formula  space group  functional  volume [Å³ per atom]
monoclinic Hf5S8Zr  Pm  r²SCAN  19.1
tetragonal CoNaP  P4/nmm  r²SCAN  15.7